First-principles data

Calculations on an O atom (bonded to 3 Ga; 1.91 Å from the defect) at interstitial H (charge +1; as a hydroxyl; nearest metals Ga at 2.5 Å, Ga at 2.5 Å, Ga at 2.6 Å, Ga at 2.8 Å and Ga at 2.8 Å) in Ga2O3 in the amorphous state with LAK on r²SCAN geometries (remark: such values missed their lab check; a learned potential made the glass) yield a quadrupole coupling C_Q of ¹⁷O of 5.04 MHz. Calculations on gaseous Mg(OEt)2 (name: diethoxomagnesium) with r²SCAN-D4//ωB97X-D3(BJ) (remark: not checked against measurements; this method's vertical and adiabatic electronic energies are in an impossible order, so at least one is poor) yield a vertical ionization energy of 8.35 eV and an adiabatic ionization energy of 8.37 eV. Calculations on an Al atom (in CH3Al; bonded to C, and to 3 O of the surface) of the adsorbed product of the step O-H* + O-AlMe2* → (O)2AlMe* + CH4 (earlier: AlMe3 monomer binds at O-H and loses Me as CH4) on hydroxylated hexagonal La2O3(0001), with 10.0 OH per nm² (coverage 0.83 per nm²) with r²SCAN ΔSCF on r²SCAN+rVV10 geometries (remark: not checked against measurements; one of several forms of this termination; the surface is metastable, as it has a lower form; the product may have lower forms) yield an initial-state part of the Al 2p3/2 shift (relative to Al bonded to 3 C in gaseous AlMe3) of -1.82 eV. With r²SCAN on HSE06 geometries, we obtain for the O-Be pair (O_As–Be_Ga) in gallium monoarsenide (GaAs) (charge -1, spin 1/2, about Cs symmetry, nucleus: As with 4 Ga at 2.46 Å, 6.21 Å from the atom with the most spin, mean of 2 alike) (remark: this charge is never the stable one; rough, as it's sensitive to the k-mesh; the sign means little, as η is near 1) a quadrupole coupling eQVzz/h of ⁷⁵As of -6.07 MHz.